Q: What does revTPSS give for carbon incorporated on the nitrogen sublattice (next to 1 Al, 1 Ga and 2 In) in Al3Ga2InN6 [Cm, no. 8] (1 in 18)?
A: The net spin moment of the cell is 0.994 μB and the largest spin moment on one atom is 0.281 μB.

Task: estimate the HSE03 result for Cd substituting for In in InGa3S4 [P3m1] (1 in 4) (remark: doubtful).
Answer: net spin moment of the cell 0.500 μB and largest spin moment on one atom 0.041 μB

Q: What does PBE give for nitrogen incorporated on the oxygen sublattice (next to 1 W) in ordered W0.5Mo0.5O3 [P4mm, no. 99] (16.7% N)?
A: The net spin moment of the cell is 1 μB and the largest spin moment on one atom is 0.224 μB.

Task: estimate the PBEsol result for a neutral germanium vacancy defect in ordered CoGe0.25Si0.75 [R3, no. 146] (32-atom cell) (remark: doubtful: the moment doesn't fit the electron count, so bands are partly filled on this k-mesh).
Answer: net spin moment of the cell 2.665 μB and largest spin moment on one atom 0.261 μB